First-principles data

Q: What does r2SCAN meta-GGA give for InNiSb (space group F-43m)?
A: The a is 6.218 Å.